* monolayer Si₂STe in the SnS structure, Si and S on top, Si and Te at the bottom, transition state of coherent polarization reversal at fixed lattice: r2SCAN+rVV10 (remark: not checked against measurements) minimum Si–S distance for 5-fold coordinated Si 2.18 Å, longest Si–S bond distance at the 5-coordinate Si site 3.49 Å, minimum Si–Te distance for 5-fold coordinated Si 2.66 Å, longest Si–Te bond distance at the 5-coordinate Si site 3.27 Å